HSE06 predicts that BaO3Pd(100) surface in C2/m (film 14.6 angstroms in thickness) has a calculated VBM–CBM gap of 3.2 eV.
HSE06 gives NSZr4(110) surface in I41md (film 8.4 angstroms in thickness) a density of electronic states g(E) within roughly 0.2 eV on either side of the Fermi level of 0.663 states/eV per atom.
HSE06 predicts that AgSc2Zr2 in I4/mmm has a calculated VBM–CBM gap of 0.0 eV.
EV93 predicts that a slab model of the (001) surface of IrScTi (about 8 Å thick, orientation given in the ordered crystal's axes, with lanthanum in place of the outermost scandium) has a density of electronic states g(E) within roughly 0.2 eV on either side of the Fermi level of 0.963 states/eV per atom, a spin polarization near the Fermi level of -1.04 % and a largest single-site spin moment (m_max) of 0.452 Bohr magnetons.